Simulation summary

Hf₀.₈Ba₀.₂O₁.₁N₀.₄₇/GaN interface | r2SCAN (remark: a learned potential made the glass) | insulator density 8.27 g/cm³ | insulator's optical permittivity 4.57
Al₀.₇B₀.₃O₁.₅/GaN interface | r2SCAN (remark: a learned potential made the glass) | insulator density 2.51 g/cm³ | insulator's optical permittivity 2.42
Ta₀.₆Hf₀.₄O₂.₃/GaN interface | r2SCAN (remark: a learned potential made the glass) | insulator density 7.55 g/cm³ | insulator's optical permittivity 4.01
Si₀.₇Sn₀.₃O₂/4H-SiC interface | r2SCAN (remark: a learned potential made the glass) | insulator density 3.02 g/cm³ | insulator's optical permittivity 2.38
Ga₂Ge₂O₇/GaN interface | r2SCAN (remark: a learned potential made the glass) | insulator density 4.06 g/cm³ | insulator's optical permittivity 2.83
Hf₂Y₂O₇/GaN interface | r2SCAN (remark: a learned potential made the glass) | insulator density 7.04 g/cm³ | insulator's optical permittivity 3.93
Ta₀.₇Sc₀.₃O₁.₆N₀.₄/4H-SiC interface | r2SCAN (remark: a learned potential made the glass) | insulator density 6.73 g/cm³ | insulator's optical permittivity 4.57
amorphous Ti0.7Sr0.3O1.7 on 4H-SiC | r2SCAN (remark: a learned potential made the glass) | insulator density 3.71 g/cm³ | insulator's optical permittivity 3.97
Lu₂O₃/GaN interface | r2SCAN (remark: a learned potential made the glass) | insulator density 9.27 g/cm³ | insulator's optical permittivity 3.67
Mg₀.₇Sc₀.₃O₁.₁₅/GaN interface | r2SCAN (remark: a learned potential made the glass) | insulator density 3.20 g/cm³ | insulator's optical permittivity 3.33
Al₀.₈B₀.₂O₁.₅/GaN interface | r2SCAN (remark: a learned potential made the glass) | insulator density 2.67 g/cm³ | insulator's optical permittivity 2.52
Si₀.₅Ta₀.₅O₁.₉₃N₀.₂₁/4H-SiC interface | r2SCAN (remark: a learned potential made the glass) | insulator density 4.77 g/cm³ | insulator's optical permittivity 3.14
Si₀.₉P₀.₁O₂.₀₅/GaN interface | r2SCAN (remark: a learned potential made the glass) | insulator density 2.26 g/cm³ | insulator's optical permittivity 2.15
Si₀.₇Sc₀.₃O₁.₈₅/GaN interface | r2SCAN (remark: a learned potential made the glass) | insulator density 2.53 g/cm³ | insulator's optical permittivity 2.53
Ga₀.₇Si₀.₃O₁.₆₅/GaN interface | r2SCAN (remark: a learned potential made the glass) | insulator density 3.77 g/cm³ | insulator's optical permittivity 2.77
Hf₀.₆Si₀.₄O₂/4H-SiC interface | r2SCAN (remark: a learned potential made the glass) | insulator density 5.67 g/cm³ | insulator's optical permittivity 3.05
amorphous Y0.6P0.4O1.9 on 4H-SiC | r2SCAN (remark: a learned potential made the glass) | insulator density 3.87 g/cm³ | insulator's optical permittivity 2.96
Y₀.₈Si₀.₂O₁.₆/GaN interface | r2SCAN (remark: a learned potential made the glass) | insulator density 4.62 g/cm³ | insulator's optical permittivity 3.50
Hf₀.₉Si₀.₁O₂/4H-SiC interface | r2SCAN (remark: a learned potential made the glass) | insulator density 8.13 g/cm³ | insulator's optical permittivity 3.82
Ta₀.₆Si₀.₄O₂.₃/4H-SiC interface | r2SCAN (remark: a learned potential made the glass) | insulator density 5.04 g/cm³ | insulator's optical permittivity 3.12
amorphous Zr0.6Al0.4O1.54N0.17 on GaN | r2SCAN (remark: a learned potential made the glass) | insulator density 4.39 g/cm³ | insulator's optical permittivity 3.94
Al₀.₇Ta₀.₃O₁.₈/GaN interface | r2SCAN (remark: a learned potential made the glass) | insulator density 4.62 g/cm³ | insulator's optical permittivity 3.04
Al₂Ba₂O₅/4H-SiC interface | r2SCAN (remark: a learned potential made the glass) | insulator density 4.29 g/cm³ | insulator's optical permittivity 2.97
B₂Hf₂O₇/GaN interface | r2SCAN (remark: a learned potential made the glass) | insulator density 5.60 g/cm³ | insulator's optical permittivity 3.05
TiO₂/GaN interface | r2SCAN (remark: a learned potential made the glass) | insulator density 3.38 g/cm³ | insulator's optical permittivity 4.89
amorphous Al0.8Sr0.2O1.4 on GaN | r2SCAN (remark: a learned potential made the glass) | insulator density 3.07 g/cm³ | insulator's optical permittivity 2.59
Al₀.₆La₀.₄O₁.₅/GaN interface | r2SCAN (remark: a learned potential made the glass) | insulator density 4.47 g/cm³ | insulator's optical permittivity 3.27
Er₀.₅Zn₀.₅O₀.₉₁N₀.₂₃/GaN interface | r2SCAN (remark: a learned potential made the glass) | insulator density 7.44 g/cm³ | insulator's optical permittivity 4.39
LaNbO₄/4H-SiC interface | r2SCAN (remark: a learned potential made the glass) | insulator density 5.31 g/cm³ | insulator's optical permittivity 4.21
Hf₀.₈Al₀.₂O₁.₁₆N₀.₅/4H-SiC interface | r2SCAN (remark: a learned potential made the glass) | insulator density 8.58 g/cm³ | insulator's optical permittivity 4.80
La₀.₆Sc₀.₄O₁.₅/4H-SiC interface | r2SCAN (remark: a learned potential made the glass) | insulator density 5.27 g/cm³ | insulator's optical permittivity 4.15
Al₀.₇Ca₀.₃O₁.₃₅/GaN interface | r2SCAN (remark: a learned potential made the glass) | insulator density 2.72 g/cm³ | insulator's optical permittivity 2.65